First-principles data

a single Bi adatom at an A step (with a square microfacet) of Pt(111) by r²SCAN+rVV10 (remark: this method missed its lab check on metal adatoms; the slab's magnetism may be an artefact) => adsorption energy at the step's foot, from the free atom (negative if bound) -5.207 eV
single adatom of Mg at a step of type A (square microfacet) on Co(0001) by r²SCAN+rVV10 (remark: this method missed its lab check on metal adatoms) => adsorption energy at the step's foot, from the free atom (negative if bound) -2.642 eV
single adatom of Hf at a step of type A (square microfacet) on Os(0001) by r²SCAN+rVV10 (remark: this method missed its lab check on metal adatoms) => adsorption energy at the step's foot, from the free atom (negative if bound) -8.963 eV
Nb adatom at a close-packed Ni(100) step by RPBE (remark: the same calculation in r2SCAN+rVV10 missed its lab check on metal adatoms; the adatom is metastable, as it's lower once it enters or rearranges the surface) => adsorption energy at the step's foot, from the free atom (negative if bound) -6.216 eV
one adsorbed zinc atom at a step with a triangular microfacet (B type) on the (111) surface of rhodium by r²SCAN+rVV10 (remark: this method missed its lab check on metal adatoms; the slab's magnetism may be an artefact) => adsorption energy at the step's foot, from the free atom (negative if bound) -2.808 eV
a single Au adatom at a B step (with a triangular microfacet) of Mg(0001) by DFT-PBEsol (remark: the same calculation in r2SCAN+rVV10 missed its lab check on metal adatoms; the adatom is metastable, as it's lower once it enters or rearranges the surface) => adsorption energy at the step's foot, from the free atom (negative if bound) -4.491 eV
a single Rh adatom at a B step (with a triangular microfacet) of Al(111) by r²SCAN+rVV10 (remark: this method missed its lab check on metal adatoms; the adatom is metastable, as it's lower once it enters or rearranges the surface) => adsorption energy at the step's foot, from the free atom (negative if bound) -6.779 eV
a single Ti adatom at a B step (with a triangular microfacet) of Hf(0001) by r²SCAN+rVV10 (remark: this method missed its lab check on metal adatoms; functionals disagree on its spin; the slab's magnetism may be an artefact) => adsorption energy at the step's foot, from the free atom (negative if bound) -4.648 eV